| formula | functional | energy of the quartet relative to the sextet [kJ/mol] | energy of the broken-symmetry doublet relative to the sextet [kJ/mol] |
|---|---|---|---|
| gaseous ReF2 | ωB97M(2)//PBE0-D3(BJ) | 35.8 | 56.2 |